Calculated properties

rutile SnO2, iron on the tin site (Fe_Sn), charge 0, spin 2, about D2h symmetry, nucleus: O with 2 Sn at 2.03 to 2.04 Å and 1 Fe at 2.06 Å, 2.06 Å from the atom with the most spin, mean of 2 alike by DFT-HSE06 → Np↑ − Np↓ in the atom's PAW sphere 0.085 electrons
amorphous AlOF, top Al atom (originally bonded to 4 F and 2 O) carrying 3 CH3 (the surface has 3 F fewer), in a rebuilt form of the surface, 1.39 nm² cell by r²SCAN+rVV10 (remark: a state may be metastable; one site of one small amorphous model) → Bader partial charge on the aluminum atom 2.43 e, total net charge on the ligands (Bader) -2.28 e, Δz(Al), outward positive 2.05 angstrom, bond length from the Al atom to its nearest bonded surface atom 1.79 angstrom, residual coordination number of the Al atom to the surface 1
cubic Y2O3 (space group No. 206), copper on the yttrium site (Cu_Y), minimum-energy configuration at every charge state by DFT-HSE06 (remark: the supercell may bias an open shell's anisotropy; not checked against measurements) → min eig(Pij), elastic dipole tensor, q = -1, EF − E_VBM = 0 (positive for expansion) -7.4 eV, middle eigenvalue of the elastic dipole tensor, charge state -1, EF at the valence band maximum (positive for lattice expansion) -1.6 eV, largest principal value of the elastic dipole tensor in charge state -1 with the Fermi level at the VBM (positive for lattice expansion) 1.7 eV
interstitial F in a non-crystalline In-Ga-Zn mixed oxide (In:Ga:Zn = 1:4:1 by moles of metal), site where it relaxes to a fluoride ion in charge state -1, F coordinated to two In atoms at 2.19 and 2.21 Å, EF at the CBM, relative to ½F2 by HISS (remark: a learned potential made the glass; not checked against measurements; one site in one model) → defect formation energy E^f[X^q] for q = -1 -4.53 eV
rhombohedral AlF3, carbon on the aluminum site (C_Al) by DD-RSH-CAM → dNN(C–F) at q = -2 1.22 angstrom, displacement of C from the lattice site in charge state -2 1.65 angstrom, dNN(C–F) at q = -3 1.32 angstrom, displacement of C from the lattice site in charge state -3 1.84 angstrom
gas-phase ion-pair formation e⁻ + GeH(OMe) → GeH⁻ + OCH3⁺ (rearranged) + e⁻ by CCSD(T)//ωB97X-D3(BJ) (remark: not checked against measurements) → thermochemical reaction threshold ΔE(0 K) 9.82 eV
one Pt atom in Rh(110) (substitutional site, top surface layer) by r²SCAN+rVV10 on rescaled rev-vdW-DF2 geometries (remark: the same calculation in rev-vdW-DF2 missed its lab check on pure metals; run without spin, though it may be magnetic) → formation energy of substitutional Pt on the Rh site (referenced to the elemental solids) -0.39 eV, energy of the impurity at this site relative to the same kind of site 5.2 Å deep (negative means more stable here) -0.33 eV
gaseous TiCp(OH)2, name: (cyclopentadienyl)dihydroxotitanium by ωB97M-V without VV10//ωB97X-D3(BJ) → permanent dipole moment (PDM) 1.96 D
dimerized Si(100)-(2×1) with one terminal Si-Cl bond per dimer atom, etch step (*Si)2(*SiCl)SnCl + Cl2(g) → (*Si)(*SiCl)SnCl2 + *SiCl (Cl2 breaking the Sn-Si back bond; Sn in place of the reacting Si atom), 1.18 nm² slab model by r²SCAN+rVV10 (remark: its k-points omit Γ, so the gap may be too wide) → calculated E_gap (thin slab, incl. surface states, before reaction) 1.48 eV, calculated Eg of the thin slab with adsorbed products, surface states included 1.55 eV
Ge3 Y1 (space group No. 63), r2SCAN cell and atomic positions, with b > a > c by DFT-r2SCAN → average carrier speed at the Fermi level 9.13 ×10⁵ m/s
2-atom Pt cluster on TiN(111) terminated by a complete NH layer at the positions of the next N layer, most stable of the structures adsorbed flat by r²SCAN+rVV10 (remark: an idealized termination) → d_min(Pt-Pt) in the cluster 2.41 angstrom, minimum distance to surface H atoms 1.73 angstrom, net Bader charge of the cluster -0.65 e, cluster-projected net spin moment, Hirshfeld scheme 0.0 μB, cluster–support adhesion energy, E_adh (gas-phase cluster fixed in the adsorbed geometry as reference, positive for binding) 1.82 eV
gas-phase dissociation EtNH2 → C2H5 + NH2, parent molecule: ethylamine by ωB97M-V//ωB97X-D3(BJ) (remark: not checked against measurements) → energy required to break the bond at T = 0 K 3.59 eV
isolated neutral K–Zn diatomic system, lowest state found, E(AB) − E(A) − E(B) by scalar-relativistic r²SCAN (remark: not checked against measurements) → interatomic potential at 3 Å 0.061 eV, interatomic potential at 3.25 Å -0.071 eV
Cl substituting for Al at the coincidence interface of Al3Sc(111) with N-terminated WC-type TaN(0001), one solute atom per 0.87 nm², matched at 1:4 surface cells, rotated by 0°, TaN strained by -1.6% and -1.6% by DFT-PBEsol (remark: not checked against measurements; an idealized interface, with no sites tried inside the TaN) → solute segregation energy to the energetically preferred site from a substitutional site in bulk Al3Sc (negative if bound) -0.79 eV
reaction Ru(dmbd)(CO)3* → Ru(CH3C(CH2)C(CH2)CH2)(CO)3* + H* on Al-terminated RuAl(100) precovered with 14.9 Al per nm², 1.61 nm² cell, dmbd: 2,3-dimethylbutadiene by RPBE//rev-vdW-DF2 (remark: the layer is metastable; DFT didn't follow the whole path) → apparent activation barrier, referenced to the gas-phase reactant 2.19 eV, ΔEa,app (covered − clean), with gas-phase reference states 0.95 eV
Cl-terminated Ge(111), reaction SiCl2(g) + Cl* → SiCl3* (insertion in a surface bond) at a surface Ge atom, lateral cell area of 1.25 nm² by HSE06-D3(BJ)//r²SCAN+rVV10 (remark: not checked against measurements) → precursor-state adsorption energy before reaction (negative = bound) -0.35 eV, E_rxn (product vs. separated reactants) -1.73 eV